* CoSc2O (R-3m): DFT-PBEsol E_f -1.5 eV/atom
* GaBa2O3Br (P4/nmm, tetragonal), under 9 GPa pressure: DFT-PBEsol electron effective mass 0.38 m₀
* CrRuIrGa (R3m), +1% uniaxial strain along [1-100]: DFT (r2SCAN) average volume per atom 14 Å³ per atom
* MgRbAs (P4/nmm, tetragonal): hybrid DFT (HSE06) K_0 25 GPa
* Sc2Pt11AuIn2 (I4/mmm): LDA (VWN) density of states within about 0.4 eV of the Fermi energy 0.541 states/eV per atom
* RhAgCs2Cl6 (Fm-3m, cubic): PET-OMAD-S (machine-learned potential) aggregate compressional wave velocity V_P 3.467 km s⁻¹, v_t (polycrystal) 1.726 km s⁻¹, Debye temperature from elastic wave velocities 196.4 K
* Ca4Sr4Ba (I4/mmm, tetragonal): DFT-PBEsol (remark: without LO-TO splitting) highest Γ-point phonon frequency 128 cm^-1
* orthorhombic perovskite VCaO3: DFT (r2SCAN) average volume per atom 11 Å³ per atom
* MgMn4Se2Te3 (I-4m2), spins ferromagnetic: TM max. atomic spin moment m_s 4.413 μ_B
* PtAg3Cu4 (Pmm2), +0.5% biaxial strain in the (100) plane: DFT-PBEsol average volume per atom 14 Å³ per atom
* MgZnSSe (P2/m), at 3 GPa: vdW-DF3-opt1 density of states within about 0.2 eV of the Fermi energy 0.192 states/eV per atom
* HfSiO4 (Cmmm, orthorhombic), +2.4% (010) biaxial strain, out-of-plane dimension fixed: mBJ directionally averaged hole effective mass (harmonic mean) 1.931 m₀